Within DFT-PBEsol, the PtNi$_{2}$F$_{8}$ (0 0 1) surface in C2/m (4.2 Å slab) (remark: not the ground state) is found to have an E$_{vac}$ − E$_{VBM}$ of 6.6 eV. Within TM, Mn$_{2}$CrSi in Fm$\bar{3}$m is found to have an electronic density of states near the Fermi level (within about 0.4 eV) of 0.766 states/eV per atom. A (100) thin film of In$_{2}$AgAu$_{6}$ (t ≈ 9 Å, outermost In atoms replaced with Cd) was studied in HSEsol (remark: doubtful), where its electronic density of states near the Fermi level (within about 0.2 eV) equals 0.278 states/eV per atom. Mg$_{2}$GeSiO$_{6}$ in Cc was studied in MACE-MPA-0+D3(BJ) (machine-learned potential), where its cell volume per atom equals 11 Å^3/atom. Within DFT-r2SCAN, SnCdCu$_{2}$S$_{4}$ in Fmm2 is found to have a cell volume per atom of 21 Å^3/atom. Within rVV10, bismuth-site selenium (SeBi) in rhombohedral Bi$_{2}$Te$_{3}$ (substituted fraction x = 1/14) is found to have an energy of substitution of 1.4 eV. Within DFT-HSE06, the (11-20) surface of CoNi3Cu2 in P3m1 (7.4 Å film) is found to have a work function Φ of 4.2 eV. Within DFT-r2SCAN, a (010) thin film of Sn$_{2}$In$_{3}$Mg (~14 Å thick, indexed on the ordered crystal's axes, outermost Sn replaced by Ge) (remark: doubtful) is found to have an electronic density of states near the Fermi level (within about 0.2 eV) of 0.425 states/eV per atom. Within DFT-PBEsol, the PtY$_{2}$Si (0 0 1) surface in P2$_{1}$/m (14.6 Å slab) is found to have an electronic density of states near the Fermi level (within about 0.2 eV) of 0.465 states/eV per atom. the NiHf$_{2}$Si$_{2}$ (0 1 0) surface in C2/m (3.8 Å slab) was studied in DFT-PBEsol, where its calculated energy gap equals 0.0 eV. Within mBEEF, the CrB-type YGe (1 1 0) surface (3.9 Å slab) is found to have an electronic density of states near the Fermi level (within about 0.2 eV) of 1.105 states/eV per atom. Within SevenNet-0 (machine-learned potential), Co$_{2}$Ru$_{10}$Mo$_{3}$Ta in I4/mmm is found to have a compression modulus of 249 GPa.